Relaxed structures from a DFT study of the reaction CH3OH* → CH2OH* + H* on Ir(211) precovered with 9.1 CO per nm²

They can include metastable forms and reference structures, such as a clean host or a free molecule. Learned potentials proposed many of the starting structures, and made any amorphous part.

A slab (C10Ir72O10), relaxed in rev-vdW-DF2 with the first 36 atoms held:
92
Lattice="10.5678 0 0 -2.1136 10.3543 0 0 0 25" pbc="T T F"
Ir 9.511 0.863 6
Ir 7.397 2.589 6
Ir 5.284 4.314 6
Ir 3.17 6.04 6
Ir 1.057 7.766 6
Ir -1.057 9.492 6
Ir 3.523 0 6.788
Ir 1.409 1.726 6.788
Ir -0.705 3.451 6.788
Ir 7.75 5.177 6.788
Ir 5.636 6.903 6.788
Ir 3.523 8.629 6.788
Ir 5.988 0.863 7.575
Ir 3.875 2.589 7.575
Ir 1.761 4.314 7.575
Ir -0.352 6.04 7.575
Ir 8.102 7.766 7.575
Ir 5.988 9.492 7.575
Ir 0 0 8.363
Ir 8.454 1.726 8.363
Ir 6.341 3.451 8.363
Ir 4.227 5.177 8.363
Ir 2.114 6.903 8.363
Ir 0 8.629 8.363
Ir 2.466 0.863 9.151
Ir 0.352 2.589 9.151
Ir 8.806 4.314 9.151
Ir 6.693 6.04 9.151
Ir 4.579 7.766 9.151
Ir 2.466 9.492 9.151
Ir 7.045 0 9.938
Ir 4.932 1.726 9.938
Ir 2.818 3.451 9.938
Ir 0.705 5.177 9.938
Ir -1.409 6.903 9.938
Ir 7.045 8.629 9.938
Ir 9.502 0.858 10.709
Ir 7.388 2.577 10.715
Ir 5.274 4.302 10.715
Ir 3.167 6.03 10.709
Ir 1.05 7.75 10.699
Ir -1.071 9.481 10.699
Ir 1.391 1.722 11.474
Ir 9.856 3.438 11.517
Ir 7.739 5.164 11.506
Ir 5.624 6.893 11.517
Ir 3.523 8.61 11.474
Ir 1.403 10.347 11.46
Ir 6 0.865 12.295
Ir 3.875 2.6 12.295
Ir 1.753 4.307 12.302
Ir -0.358 6.032 12.297
Ir 8.095 7.758 12.297
Ir 5.983 9.482 12.302
Ir 8.453 1.711 13.051
Ir 6.333 3.442 13.063
Ir 4.213 5.173 13.051
Ir 2.095 6.912 13.074
Ir 0.012 8.644 13.073
Ir -2.101 10.338 13.074
Ir 2.463 0.824 13.752
Ir 2.428 9.481 13.752
Ir 0.345 2.506 13.985
Ir 8.778 4.272 13.957
Ir 6.657 6.004 13.957
Ir 4.5 7.742 13.985
Ir 7.058 0.041 14.592
Ir 4.858 1.636 14.622
Ir 2.856 3.472 14.592
Ir 0.717 5.183 14.6
Ir -1.328 7.002 14.602
Ir 7.048 8.642 14.6
C 0.216 1.853 15.716
C 8.474 3.79 15.722
C 6.246 5.609 15.722
C 3.886 7.485 15.716
C -0.697 7.774 16.171
C 7.314 0.414 16.401
C 4.584 1.3 16.434
C 3.17 3.798 16.401
C 0.692 5.266 16.464
C 7.135 8.634 16.464
O 0.159 1.445 16.795
O 8.321 3.5 16.828
O 5.992 5.401 16.828
O 3.497 7.347 16.795
O -0.24 8.335 17.073
O 7.494 0.678 17.512
O 4.377 1.046 17.541
O 3.392 4.027 17.512
O 0.656 5.309 17.618
O 7.184 8.607 17.618
